Computed values

| formula | space group | case | functional | remark | result | experimental value |
|---|---|---|---|---|---|---|
| Fe3N | P6322 | O substituting for N, 1 in 6 | PBEsol | - | density of states N(E) averaged over approximately EF ± 0.4 eV 0.907 states/eV per atom; electron spin polarization in an energy window around EF -37.50 %; cell spin magnetic moment 35.75 μ_B; highest spin moment of any atom 2.209 μ_B | - |
| Au4P4PbSi | Amm2 | - | PBEsol | - | E_f -0.03 eV/atom | - |
| ordered MoSe0.5Te1.5 | P3m1 | Se_Te⁰ defect (site 1 of 3), 24-atom cell | HSE06@PBE | - | calculated largest energy gap near the Fermi level 1.000 eV; calculated E_LUMO − E_HOMO 1.000 eV | - |
| C6MoSi2Ti3(100) surface | C2 | 14.5 Å film | PBEsol | - | E_surf 1.58 J/m^2 | - |
| Ga2SeS | R3m | sheet, 2 layers | r2SCAN+D3(BJ) | - | calculated direct band gap 2.164 eV | - |
| Ga3Al2P5 | R3m | (11-20) surface, 3.9 Å film | PET-OMat-S+D3(BJ) (machine-learned potential) | - | E_surf 0.89 J/m^2 | - |
| BiGeSbTe4 | - | 2D sheet | PET-MAD-S 1.6 (machine-learned potential) | - | E_f -0.14 eV/atom | - |
| Ba2O6SnTi | Fm-3m | V_O⁰ defect, 30-atom cell, from the pure elements | LDA | - | ΔEf 4.40 eV | - |
| tetragonal rutile O2Sn(001) surface | - | 6.5 Å film | LDA | - | CBM depth below vacuum 6.51 eV | O2Sn (P42/mnm): electron affinity 4.8 eV |
| In4Ga4P2SbAs5 | Fmm2 | - | PET-OMat-S (machine-learned potential) | - | bulk modulus K 53 GPa | - |
| Hf2S3Se3Zr | Cm | - | LDA | doubtful | electron band mass 0.46 m_e | - |
| AlGa2In3Sb6 | Pm | - | SevenNet-0 (machine-learned potential) | - | G_Hill 13.25 GPa; Hill Young's modulus EH 35.68 GPa; highest Γ-point phonon frequency of the simulation cell 281.5 cm-1; enthalpy of mixing ΔH_mix from the Pm end members In5AlSb6 and Ga5AlSb6 2.410 meV atom⁻¹ | - |